A lanthanum-for-hafnium substitution in m-HfO₂ (charge 0, spin 1/2, about C1 symmetry, nucleus: O with 2 Hf at 2.04 to 2.10 Å, 1 O at 2.10 Å and 1 La at 2.36 Å, with the most spin) was studied in hybrid DFT (HSE06), where its ¹⁷O HFC principal value Aii (lowest in magnitude) equals 24.2 MHz, its intermediate-magnitude principal value of the ¹⁷O hyperfine tensor equals 25.7 MHz, its ¹⁷O principal hyperfine coupling constant (largest in magnitude) equals -218 MHz and its core-polarization contribution to the ¹⁷O isotropic hyperfine coupling constant equals 69.6 MHz.

Within hybrid DFT (HSE06), F on O's site next to F on O's site in alpha-quartz SiO2 (space group P3221) (charge -1, spin 1/2, about C1 symmetry, nucleus: O with 2 Si at 1.60 to 1.61 Å, 3.31 Å from the atom with the most spin) (remark: this charge is never the stable one) is found to have a ¹⁷O HFC principal value Aii (lowest in magnitude) of -23.0 MHz, an intermediate-magnitude principal value of the ¹⁷O hyperfine tensor of -23.0 MHz, a ¹⁷O principal hyperfine coupling constant (largest in magnitude) of -29.2 MHz and a core-polarization contribution to the ¹⁷O isotropic hyperfine coupling constant of 1.07 MHz.

Within hybrid DFT (HSE06), a vacant oxygen site in theta-Al₂O₃ (charge -1, spin 1/2, on the O site with 3 Al at a mean 1.79 Å, about Cs symmetry, nucleus: O with 4 Al at 1.80 to 2.00 Å, 1.96 Å from the atom with the most spin) is found to have a ¹⁷O HFC principal value Aii (lowest in magnitude) of -3.49 MHz, an intermediate-magnitude principal value of the ¹⁷O hyperfine tensor of -3.49 MHz, a ¹⁷O principal hyperfine coupling constant (largest in magnitude) of -4.45 MHz and a core-polarization contribution to the ¹⁷O isotropic hyperfine coupling constant of 0.01 MHz.

Within hybrid DFT (HSE06), a magnesium-for-zirconium substitution in monoclinic ZrO₂ (charge -1, spin 1/2, about C1 symmetry, nucleus: O with 1 Mg at 2.18 Å and 2 Zr at 2.20 to 2.25 Å, with the most spin) (remark: this charge is never the stable one) is found to have a ¹⁷O HFC principal value Aii (lowest in magnitude) of 84.1 MHz, an intermediate-magnitude principal value of the ¹⁷O hyperfine tensor of 84.7 MHz, a ¹⁷O principal hyperfine coupling constant (largest in magnitude) of -300 MHz and a core-polarization contribution to the ¹⁷O isotropic hyperfine coupling constant of 109 MHz.

A complex of a fluorine-for-oxygen substitution and a hydrogen interstitial in ordered Hf₀.₅Zr₀.₅O₂ (space group No. 7) (polar orthorhombic phase, Hf and Zr in alternate (001) planes, charge -1, spin 1/2, on the O site with 1 Hf and 2 Zr at a mean 2.11 Å, about C1 symmetry, nucleus: O with 2 Hf at 2.11 to 2.22 Å and 2 Zr at 2.15 to 2.27 Å, 2.15 Å from the atom with the most spin) was studied in hybrid DFT (HSE06) (remark: this charge is never the stable one), where its ¹⁷O HFC principal value Aii (lowest in magnitude) equals 2.02 MHz, its intermediate-magnitude principal value of the ¹⁷O hyperfine tensor equals 2.42 MHz, its ¹⁷O principal hyperfine coupling constant (largest in magnitude) equals -7.55 MHz and its core-polarization contribution to the ¹⁷O isotropic hyperfine coupling constant equals 1.66 MHz.